Compound	Space group	Functional	Remark	Result
Rb₂AuSbS₄	Pbcm, #57	r2SCAN+rVV10 shifted to the HSE06 gap	-	calculated onset energy in excess of the band gap E_g 0.11 eV; energy at which direct absorption first reaches 10 per micrometre 3.69 eV; absorption coefficient at 589 nm from direct transitions 0.00 per μm; photovoltaic efficiency limit of a 0.5 μm film from direct optical transitions 11.6 %
OsHBrCl₆	P1, #1	r2SCAN+rVV10 shifted to the HSE06 gap	-	calculated onset energy in excess of the band gap E_g 0.03 eV; energy at which direct absorption first reaches 10 per micrometre 1.33 eV; absorption coefficient at 589 nm from direct transitions 6.0 per μm; photovoltaic efficiency limit of a 0.5 μm film from direct optical transitions 32.4 %
CoMnO₄	P-1, #2	r2SCAN+U shifted to the HSE06 gap	-	calculated onset energy in excess of the band gap E_g 0.40 eV; energy at which direct absorption first reaches 10 per micrometre 1.95 eV; absorption coefficient at 589 nm from direct transitions 21 per μm; photovoltaic efficiency limit of a 0.5 μm film from direct optical transitions 19.3 %
CuMnGaS₄	P4₁22, #91	r2SCAN shifted to the HSE06 gap	-	calculated onset energy in excess of the band gap E_g 0.30 eV; energy at which direct absorption first reaches 10 per micrometre 1.28 eV; absorption coefficient at 589 nm from direct transitions 52 per μm; photovoltaic efficiency limit of a 0.5 μm film from direct optical transitions 19.6 %
orthorhombic SiAs₂	-	r2SCAN+rVV10 shifted to the HSE06 gap	-	calculated onset energy in excess of the band gap E_g 0.31 eV; energy at which direct absorption first reaches 10 per micrometre 2.64 eV; absorption coefficient at 589 nm from direct transitions 3.5 per μm; photovoltaic efficiency limit of a 0.5 μm film from direct optical transitions 22.1 %
Pa2TeCl8	C2/m	r2SCAN shifted to the HSE06 gap with spin–orbit coupling	-	calculated onset energy in excess of the band gap E_g 0.01 eV; energy at which direct absorption first reaches 10 per micrometre 2.19 eV; photovoltaic efficiency limit of a 0.5 μm film from direct optical transitions 28.9 %
TbErGeBr2	P3m1	r2SCAN+rVV10 shifted to the HSE06 gap	4f levels left out	calculated onset energy in excess of the band gap E_g 0.47 eV; energy at which direct absorption first reaches 10 per micrometre 0.95 eV; absorption coefficient at 589 nm from direct transitions 31 per μm; photovoltaic efficiency limit of a 0.5 μm film from direct optical transitions 7.8 %
Ba₂S₃	I4₁md, #109	r2SCAN+rVV10 shifted to the HSE06 gap	-	calculated onset energy in excess of the band gap E_g 0.03 eV; energy at which direct absorption first reaches 10 per micrometre 4.66 eV; absorption coefficient at 589 nm from direct transitions 0.00 per μm; photovoltaic efficiency limit of a 0.5 μm film from direct optical transitions 8.6 %
Au₃(AsF₆)₂F₆	P2₁/c, #14	r2SCAN+rVV10 shifted to the HSE06 gap	-	calculated onset energy in excess of the band gap E_g 0.00 eV; energy at which direct absorption first reaches 10 per micrometre 2.73 eV; absorption coefficient at 589 nm from direct transitions 0.00 per μm; photovoltaic efficiency limit of a 0.5 μm film from direct optical transitions 4.0 %
KBeAs	Pnma	r2SCAN shifted to the HSE06 gap	-	calculated onset energy in excess of the band gap E_g 0.55 eV; energy at which direct absorption first reaches 10 per micrometre 2.99 eV; absorption coefficient at 589 nm from direct transitions 0.00 per μm; photovoltaic efficiency limit of a 0.5 μm film from direct optical transitions 8.5 %
CaGdCuS3	Cmcm	r2SCAN shifted to the HSE06 gap	-	calculated onset energy in excess of the band gap E_g 0.62 eV; energy at which direct absorption first reaches 10 per micrometre 3.49 eV; absorption coefficient at 589 nm from direct transitions 0.00 per μm; photovoltaic efficiency limit of a 0.5 μm film from direct optical transitions 7.4 %
ordered CdTe₀.₅Se₀.₂₅S₀.₂₅	I-42m, #121	r2SCAN+rVV10 shifted to the HSE06 gap	-	calculated onset energy in excess of the band gap E_g 0.05 eV; energy at which direct absorption first reaches 10 per micrometre 2.99 eV; absorption coefficient at 589 nm from direct transitions 5.3 per μm; photovoltaic efficiency limit of a 0.5 μm film from direct optical transitions 31.0 %
ZrSe2	P-6m2	r2SCAN+rVV10 shifted to the HSE06 gap	-	calculated onset energy in excess of the band gap E_g 1.17 eV; energy at which direct absorption first reaches 10 per micrometre 1.93 eV; absorption coefficient at 589 nm from direct transitions 16 per μm; photovoltaic efficiency limit of a 0.5 μm film from direct optical transitions 5.8 %
δ-GaSe	P6₃mc, #186	r2SCAN+rVV10 shifted to the HSE06 gap	-	calculated onset energy in excess of the band gap E_g 0.25 eV; energy at which direct absorption first reaches 10 per micrometre 3.56 eV; absorption coefficient at 589 nm from direct transitions 0.98 per μm; photovoltaic efficiency limit of a 0.5 μm film from direct optical transitions 17.7 %
Bi₃B₇O₁₂	P-1, #2	r2SCAN shifted to the HSE06 gap with spin–orbit coupling	-	calculated onset energy in excess of the band gap E_g 0.03 eV; energy at which direct absorption first reaches 10 per micrometre 1.62 eV; photovoltaic efficiency limit of a 0.5 μm film from direct optical transitions 22.8 %
RuAs₃O₉	P-1, #2	r2SCAN shifted to the HSE06 gap	-	calculated onset energy in excess of the band gap E_g 0.15 eV; energy at which direct absorption first reaches 10 per micrometre 3.62 eV; absorption coefficient at 589 nm from direct transitions 0.00 per μm; photovoltaic efficiency limit of a 0.5 μm film from direct optical transitions 5.0 %